Calculated properties

formula	space group	case	method	result	observed
tetragonal AsNbO₅	P4/n, no. 85	-	r²SCAN	D_calc 4.67 g/cc; E_compound − E_competing phases -49 meV per atom; cohesive energy of the solid 5.47 eV/atom	-
rhombohedral NaVO₃ (sodium vanadium trioxide)	R3̄c, no. 167	-	r²SCAN	D_calc 4.02 g/cc; cohesive energy of the solid 5.20 eV/atom	NaVO3 (β, metamunirite, Pnma): density = 2.92 g/cm³ (calculated from unit cell, X-ray)
rhombohedral Cu₆InMn	R3̄m, no. 166	-	r²SCAN	D_calc 8.71 g/cc; E_compound − E_competing phases 72 meV per atom; cohesive energy of the solid 3.60 eV/atom; density of states at the Fermi level 0.30 per eV per atom	-
NiVO3	Cc	-	r²SCAN+U	D_calc 5.36 g/cc; E_compound − E_competing phases 46 meV per atom	-
rhombohedral In₂Se₃ (indium sesquiselenide)	R3m, no. 160	-	r²SCAN+rVV10	D_calc 5.68 g/cc; E_compound − E_competing phases -27 meV per atom; cohesive energy of the solid 3.36 eV/atom	In2Se3 (P63/mmc): density = 5.67 g/cm³; In2Se3 (phase not stated): cohesive energy = 3.05 eV per atom (heats of formation)
elpasolite Cs2KInF6	Fm-3m	-	GGA-PBE	D_calc 4.21 g/cc; E_compound − E_competing phases -40 meV per atom; cohesive energy of the solid 3.91 eV/atom	-
orthorhombic As₈K₅Na₃Pt₄	Pmm2, no. 25	-	r²SCAN+rVV10	D_calc 5.50 g/cc; E_compound − E_competing phases 24 meV per atom; cohesive energy of the solid 3.43 eV/atom	-
rock-salt titanium(IV) carbide	-	-	r²SCAN	D_calc 4.91 g/cc; cohesive energy of the solid 7.13 eV/atom; density of states at the Fermi level 0.124 per eV per atom	density = 4.93 g/cm³ (cubic, 293 K), cohesive energy = 7.15 eV per atom (NaCl type)
orthorhombic Li₄TiO₄ (lithium orthotitanate)	Cmcm, no. 63	-	r²SCAN	D_calc 2.61 g/cc; E_compound − E_competing phases -5 meV per atom; cohesive energy of the solid 5.07 eV/atom	-
hexagonal CaNiO₃	P6₃mc, no. 186	spin polarisation off	r²SCAN	D_calc 4.34 g/cc; cohesive energy of the solid 4.92 eV/atom	-
hexagonal K₂SbTl	P6₃/mmc, no. 194	-	r²SCAN	D_calc 4.36 g/cc; E_compound − E_competing phases 115 meV per atom; cohesive energy of the solid 1.95 eV/atom; density of states at the Fermi level 0.42 per eV per atom	-
LuSc2Hf6	R3m	-	GGA-PBEsol	D_calc 10.95 g/cc; density of states at the Fermi level 1.30 per eV per atom	-